DFT results

We ran hybrid DFT (HSE06) on Al_Zn–H_i in IGZO (InGaZnO4) (P2/m, No. 10) (ordered mixed crystal) and found that its association energy (E_F at the VBM, positive if bound) is -0.48 eV, its association energy (E_F at midgap, positive if bound) is -0.48 eV, its association energy (E_F at the CBM, positive if bound) is -0.48 eV and its association energy (neutral defects, positive if bound) is -0.48 eV.
We ran DFT (r2SCAN) on TlCu4S3 (P4/mmm, No. 123) and found that its average volume per atom is 17.5 A^3/atom.